First-principles data

Cr2Fe (Fmmm) by LDA (VWN) -> magnetic moment 0.6 μB/atom
TiBrI2 (Ama2, #40), ε_[010] = +3%, uniaxial by LDA (remark: doubtful: the k-mesh, or the interpolation on it, may be too coarse) -> magnetic moment 0.1 μB/atom
Co3Rh3Pt2 (Pmm2, #25) by GGA-PBEsol -> magnetic moment 1.0 μB/atom
UNi2B2C (I4/mmm, #139), ε_[110] = +0.75%, uniaxial by GGA-PBEsol -> magnetic moment 0.0 μB/atom
Sr2FeIr4Ge3 (P-4m2, #115), under uniaxial strain of +1.5% in the [110] direction, other dimensions fixed by MGGAC -> magnetic moment 0.4 μB/atom
Fe3Ir2PdNi6 (Pmm2, #25), -2.4% (001) biaxial strain by r²SCAN -> magnetic moment 1.2 μB/atom
Ni4Cu3Ag2 (Imm2) by mBEEF -> magnetic moment 0.3 μB/atom
Ni7Al (Fm-3m, #225) by revTPSS -> magnetic moment 0.4 μB/atom